First-principles data

FeCoP (F-43m) by DFT (r2SCAN) -> ρ 6.96 g/cm^3, atomisation energy per atom 4.52 eV per atom, N(E_F) 0.737 per eV per atom
FeCl2 (C2/m) by r2SCAN+rVV10 -> ρ 3.32 g/cm^3, E_hull (compound itself excluded from the hull) -96 meV/atom, atomisation energy per atom 3.66 eV per atom; vs experiment: FeCl2 (CdCl2 type, R-3m): density 3.16 g/cm³ (artificial material); FeCl2 (R-3m): cohesive energy 3.47 eV per atom (heats of formation)